{"formula": "CaPb3I8", "case": "2D sheet, strained +3% along both in-plane axes", "xc": "RPBE", "ionization potential (IP) [eV]": 6.6}